{"formula": "Y₂Ru₂Si", "sg": "C2/c", "xc": "DFT (r2SCAN)", "bulk modulus K [GPa]": 121}
{"formula": "Ho₂RhIn₈", "sg": "P4/mmm", "xc": "DFT (r2SCAN)", "bare plasma frequency ωpl [eV]": 4.88, "root mean square (RMS) electron velocity on the Fermi surface [×10⁵ m/s]": 7.84, "resistivity–mean free path product (ρλ) [×10⁻¹⁶ Ω m²]": 17.0, "smallest intraband plasma frequency [eV]": 3.66, "maximum Drude plasma frequency [eV]": 5.39, "figure of merit ρλ along the optimal transport axis [×10⁻¹⁶ Ω m²]": 14.3}
{"formula": "TiMo3", "sg": "Immm", "xc": "DFT (r2SCAN)", "real part of the dielectric function at 633 nm": -3.6, "ε2 at 633 nm": 32}
{"formula": "K2BiIO6", "sg": "Fm-3m", "xc": "DFT (r2SCAN)", "highest O NQR frequency [MHz]": 3.08}
{"formula": "NaLi2Sb3S6", "sg": "C2/m", "xc": "DFT (r2SCAN)", "volume per atom [A^3/atom]": 21.6}
{"formula": "Mn₃Cr₂Sb(PO₄)₆", "sg": "P1", "xc": "r2SCAN+U", "effective electron mass at 6° to the [111̄] direction [mₑ]": 2.4, "effective electron mass at 9° to the [11̄1] direction [mₑ]": 5.5}
{"formula": "strontium metaphosphate (SrP₂O₆)", "sg": "C2/c", "xc": "r2SCAN + spin-orbit coupling", "valence-band spin splitting Δv [meV]": 0.00, "linear-in-k valence-band spin-splitting parameter [eV Å]": 0.00, "conduction band spin-splitting energy [meV]": 0.00, "coefficient α of the linear-in-k spin splitting in the conduction band [eV Å]": 0.00}
{"formula": "Cs₅Au₄I", "sg": "P4/mmm", "xc": "DFT (r2SCAN)", "Bader volume averaged over Cs sites [Å³]": 37.0, "Bader volume averaged over Au sites [Å³]": 43.6, "Bader volume averaged over I sites [Å³]": 51.8}
{"formula": "Sc₃RhZn", "sg": "Cmcm", "xc": "DFT (r2SCAN)", "ρ × λ (worst axis) [×10⁻¹⁶ Ω m²]": 30.4}
{"formula": "Ba₂VO₄", "sg": "P2₁/c", "xc": "r2SCAN+U", "bulk modulus K [GPa]": 69}
{"formula": "Y₂Rh₄Sn₃", "sg": "Cmce", "xc": "DFT (r2SCAN)", "Bader volume averaged over Y sites [Å³]": 15.7, "Bader volume averaged over Rh sites [Å³]": 21.3, "Bader volume averaged over Sn sites [Å³]": 19.5}
{"formula": "Mg₂PdZn₃", "sg": "R3̄m", "xc": "DFT (r2SCAN)", "average Bader charge of Mg [e]": 1.55, "average Bader charge of Pd [e]": -1.63, "average Bader charge of Zn [e]": -0.49}
{"formula": "MnCuAu₆", "sg": "C2/m", "xc": "DFT (r2SCAN)", "g(EF) [per eV per atom]": 0.32}
{"formula": "CaRuF₆", "sg": "C2/m", "xc": "r2SCAN+rVV10", "m*_DOS (electrons) [mₑ]": 28, "effective density of states in the conduction band at 300 K [cm⁻³]": 3.7e+21, "separation between the lowest conduction band and the next one of the same spin [eV]": 0.03, "valence-band hole effective mass [mₑ]": 18, "in-plane hole effective mass m*h,∥ [mₑ]": 13, "density of states effective mass of holes [mₑ]": 21}
{"formula": "K₃Pu₂HfSe₆", "sg": "C2/m", "xc": "r2SCAN+rVV10", "ρ × λ (worst axis) [×10⁻¹⁶ Ω m²]": 541, "degree of spin polarization of the current [%]": 100}
{"formula": "C₆H₆B₂O₄F₂", "sg": "P1̄", "xc": "DFT (r2SCAN)", "r2SCAN band gap without spin-orbit coupling [eV]": 3.07}